{"compound": "vanadium diboride", "space_group": "R-3m, no. 166", "system": "at the lattice parameters of WB2", "method": "LDA", "density of states within about 0.2 eV of the Fermi energy [states/eV per atom]": 0.539, "Fermi velocity averaged over the Fermi surface [10⁵ m/s]": 4.007}
{"compound": "ZnCu3", "space_group": "I4/mmm, no. 139", "method": "r2SCAN", "density of states within about 0.2 eV of the Fermi energy [states/eV per atom]": 0.275, "Fermi velocity averaged over the Fermi surface [10⁵ m/s]": 11.88, "free-carrier plasma energy averaged over all directions [eV]": 9.489, "unscreened plasma energy in the basal plane [eV]": 9.394, "unscreened plasma frequency along c [eV]": 9.675, "mean ρ0 × λ over crystal directions [10⁻¹⁶ Ω m²]": 6.648}
{"compound": "Zn4LuMg2", "space_group": "I4/mmm, no. 139", "method": "r2SCAN", "density of states within about 0.2 eV of the Fermi energy [states/eV per atom]": 0.305}
{"compound": "TiHf2Te6", "space_group": "P-3m1, no. 164", "system": "+2% biaxial strain parallel to (0001), zero out-of-plane strain", "method": "vdW-DF2", "density of states within about 0.2 eV of the Fermi energy [states/eV per atom]": 0.357}
{"compound": "MoRu5Si4", "space_group": "P4/mmm", "method": "AM05", "remark": "doubtful", "density of states within about 0.2 eV of the Fermi energy [states/eV per atom]": 0.264}
{"compound": "TiIrFeGe", "space_group": "I-4m2", "method": "r2SCAN", "density of states within about 0.2 eV of the Fermi energy [states/eV per atom]": 0.410, "Fermi velocity averaged over the Fermi surface [10⁵ m/s]": 4.096}
{"compound": "Zn2HfMg", "space_group": "Fm-3m, no. 225", "system": "at the lattice parameters of MgTiZn2", "method": "PBEsol", "density of states within about 0.2 eV of the Fermi energy [states/eV per atom]": 0.261, "Fermi velocity averaged over the Fermi surface [10⁵ m/s]": 6.263, "free-carrier plasma energy averaged over all directions [eV]": 4.479, "mean ρ0 × λ over crystal directions [10⁻¹⁶ Ω m²]": 17.91}
{"compound": "rock-salt TiN", "space_group": "Fm-3m", "system": "+1% biaxial strain in the (111) plane", "method": "r2SCAN", "density of states within about 0.2 eV of the Fermi energy [states/eV per atom]": 0.417, "Fermi velocity averaged over the Fermi surface [10⁵ m/s]": 7.111, "strain energy Es [meV per atom]": 3.444, "mean biaxial stress (tension positive) [GPa]": 5.807}